Q: What does r2SCAN meta-GGA give for Bi2HgF8 (C2/m)?
A: The calculated band gap Eg is 3.63 eV.

Task: estimate the HSE06 hybrid DFT result for RbBePO₄ (F-43m).
Answer: calculated Eg (direct) 7.00 eV

Task: estimate the r2SCAN+U result for MnMoCl₆ (R-3).
Answer: total magnetic moment per atom 0.38 μ_B/atom

Task: estimate the r2SCAN meta-GGA result for NaMn3O4 (C2/m).
Answer: maximum on-site magnetic moment 3.97 μB, net magnetization 0.00 T, abs((N_↑ − N_↓)/(N_↑ + N_↓)) at EF 0.0 % and E(lowest non-FM order) − E(FM) -58 meV per magnetic atom

Task: estimate the DFT (PBE) result for Ce₂CrN₃ (Immm).
Answer: ρ 7.60 g/cc, energy above the convex hull of competing phases -68 meV/atom, E_coh 6.04 eV per atom and electronic density of states at the Fermi level N(EF) 0.43 per eV per atom

Q: What does r2SCAN meta-GGA give for LiEu₂CuSb₂ (P-3m1)?
A: The formation energy from the elements is -0.95 eV per atom.

Q: What does DD-RSH-CAM with spin-orbit coupling give for MgHfF₆ (Fm-3m)?
A: The calculated band gap Eg is 14.51 eV.

Q: What does r2SCAN+U give for Mn₃Al₈O₁₈ (R-3)?
A: The mean atomic volume is 8.7 Å^3/atom.